Calculated properties

According to r²SCAN+SOC, holes in the valence band of Al8C3N4 [R-3m] (remark: The undoped crystal's own electrons and holes change the coefficient by 10 μV/K or more up to 10²¹ per cm³ at 300 K, up to 10²¹ at 600 K and up to 10²¹ at 900 K, and the second set's often at heavier doping and lower temperature too. Those values, of which some even have their sign reversed, hang on the overlap, and on giving electrons and holes the same relaxation time. r2SCAN can close a real gap. HSE06 gives these bands no gap) has a thermopower at 300 K for a doping level of 1e+18 cm⁻³ of 0 μV/K, a thermopower at 300 K for a doping level of 1e+19 cm⁻³ of 0 μV/K, a thermopower at 300 K for a doping level of 1e+20 cm⁻³ of 0 μV/K and a thermopower at 300 K for a doping level of 1e+21 cm⁻³ of -1 μV/K.

At the HSE06+SOC level, BaSrZnAs2 [Cmc2_1] shows a σaa/τ at zero doping and T = 600 K of 0.00018 ×10¹⁸ per Ω m s, a σaa/τ at zero doping and T = 900 K of 0.012 ×10¹⁸ per Ω m s, an intrinsic σ/τ along b at 600 K of 4.8e-05 ×10¹⁸ per Ω m s, an intrinsic σ/τ along b at 900 K of 0.0027 ×10¹⁸ per Ω m s, an undoped electrical conductivity over relaxation time along the c axis at 600 K of 8.7e-05 ×10¹⁸ per Ω m s and an undoped electrical conductivity over relaxation time along the c axis at 900 K of 0.0060 ×10¹⁸ per Ω m s.